DFT results

Q: What does r2SCAN+rVV10//rev-vdW-DF2 give for Al(C2H5)Cp adsorbed on Al-terminated NiAl(100) (remark: the same calculation in rev-vdW-DF2 missed its lab check; an adsorbate's ring lies on the surface, and has nearly left its metal)?
A: The formation energy (against Al(s), CH4(g) and H2(g)) is 5.93 eV.